DFT (PBEsol) run on Pd6Cu2Ge (C2/m), Ga dopant on a Ge site, substituted fraction x = 1/4 finished: substitution energy = -0.3 eV
PET-MAD-S 1.6 (machine-learned potential) run on kagome potassium vanadium antimonide, Bi dopant on a Sb site (6-fold site), substituted fraction x = 1/15 finished: substitution energy = 0.6 eV
r2SCAN meta-GGA run on WAl12 (Im-3), Ir substituting for W, 1 in 4 (remark: doubtful) finished: substitution energy = -1.9 eV
MACE-MPA-0 (machine-learned potential) run on HfZr2TaSe8 (C2/m), Sb dopant on a Se site (site 4 of 4), substituted fraction x = 1/16 (remark: doubtful: it includes the strain energy of another functional's geometry) finished: substitution energy = 2.1 eV
r²SCAN+rVV10 run on MgCd3Hg3S7 (P1), Cu substituting for Cd (site 1 of 3), 1 in 6 finished: substitution energy = 1.6 eV
r2SCAN meta-GGA run on delafossite CuAlO2 (R-3m), Co substituting for Al, 1 in 16 finished: substitution energy = 4.6 eV
r²SCAN+D3(BJ) run on In2BiSbTe4 (P2/m), Se dopant on a Te site (next to 2 Bi, 3 In and 1 Sb), substituted fraction x = 1/16 (remark: doubtful: it includes the strain energy of another functional's geometry) finished: substitution energy = -0.3 eV
PET-OMat-S+D3(BJ) (machine-learned potential) run on CaGeP2O8 (C2/c), Bi dopant on a Ge site, substituted fraction x = 1/4 finished: substitution energy = 2.9 eV
r²SCAN+SOC run on Ti2Ni-type Hf2Rh, Zr dopant on a Hf site (6-fold site), substituted fraction x = 1/16 (remark: doubtful: it includes the strain energy of another functional's geometry) finished: substitution energy = 0.1 eV
DFT (PBEsol) run on SnSb2Te4 (R-3m), Na substituting for Sn, 1 in 4 (remark: doubtful: it includes the strain energy of another functional's geometry) finished: substitution energy = -0.8 eV
DFT (PBEsol) run on CrIr (P-6m2), Pd dopant on an Ir site, substituted fraction x = 1/18 finished: substitution energy = 0.9 eV
r²SCAN+SOC run on Pd2Au (I4/mmm), Zr dopant on an Au site, substituted fraction x = 1/9 (remark: doubtful: it includes the strain energy of another functional's geometry) finished: substitution energy = -3.6 eV
r2SCAN meta-GGA run on scheelite-type BaMoO4 (I41/a), Ge substituting for O, 1 in 16 finished: substitution energy = 7.1 eV
r²SCAN+rVV10 run on Fe2Ge3 (P-4c2), Bi substituting for Ge (5-fold site), 1 in 24 (remark: doubtful: it includes the strain energy of another functional's geometry) finished: substitution energy = 0.1 eV
r2SCAN meta-GGA run on CuZnAs (Cmc21), Si dopant on an As site, substituted fraction x = 1/8 finished: substitution energy = 0.4 eV
DFT (PBEsol) run on Zn2GeO4 (R-3), In substituting for Zn (site 1 of 2), 1 in 12 (remark: doubtful) finished: substitution energy = 1.1 eV
mBEEF run on Tl3PO4 (P63), Si substituting for P, 1 in 4 (remark: doubtful: it includes the strain energy of another functional's geometry) finished: substitution energy = 1.4 eV
BEEF-vdW run on In5GaSe6 (P3m1), Al substituting for In (site 2 of 5), 1 in 20 finished: substitution energy = -0.4 eV
HSE06 hybrid DFT run on MgPt2Ga (I4/mmm), Zn substituting for Mg, 1 in 8 finished: substitution energy = 0.7 eV
DFT (PBEsol) run on scheelite hafnium germanate, As dopant on an O site, substituted fraction x = 1/16 finished: substitution energy = 7.7 eV
r²SCAN+rVV10 run on Sn2S3Se (P3m1), Sb dopant on a Sn site (next to 6 S), substituted fraction x = 1/8 (remark: doubtful: it includes the strain energy of another functional's geometry) finished: substitution energy = 1.2 eV
SevenNet-l3i5 (machine-learned potential) run on EuPt4In (F-43m), Ba substituting for Eu, 1 in 4 finished: substitution energy = 1.1 eV
HSE06 hybrid DFT run on Rh2Si (Pnma), Al substituting for Si, 1 in 8 finished: substitution energy = 0.2 eV
r2SCAN meta-GGA run on La3Ru2Zn9 (C2/m), Sr substituting for La (17-fold site), 1 in 6 finished: substitution energy = 0.9 eV